1. a free-standing (001) film of 6 cation layers cut from polar orthorhombic (Pca21) ZrO2, polar axis c, with 1 × (O replaced by 2 Cl) on each face per 27 Å² cell, faces named by its polarization as cut: PBEsol on r²SCAN+rVV10 geometries (remark: not checked against measurements; the film left that phase as it relaxed, and what it became depends on the search; rough, as the bare film leaves this phase) energy change from the bare film (per O replaced by 2 Cl, taking up HCl and giving off H2O, negative if favorable) -0.819 eV
2. freestanding HfO$_{2}$ membrane with (111) faces and 5 cation layers, derived from the centrosymmetric Pbcn polymorph, O exchanged for NH on both surfaces at 2 per 48 Å² each, indexed to lattice parameters 4.9, 5.7 and 5.2 Å: r²SCAN+rVV10 (remark: not checked against measurements; the bare film is only metastable; it may have no barrier to the lower form; only metastable) energy change from the bare film (per O replaced by NH, taking up NH3 and giving off H2O, negative if favorable) 1.079 eV
3. free-standing (100) slab of polar orthorhombic (Pca21) Hf$_{0.5}$Zr$_{0.5}$O$_{2}$ with 6 cation layers, polarized along c, alternating planes of hafnium and zirconium, 1 oxygen per 26 Å² of each face exchanged for 2 chlorine apiece: LDA on r²SCAN+rVV10 geometries (remark: not checked against measurements; the bare film is only metastable) energy change from the bare film (per O replaced by 2 Cl, taking up HCl and giving off H2O, negative if favorable) -1.355 eV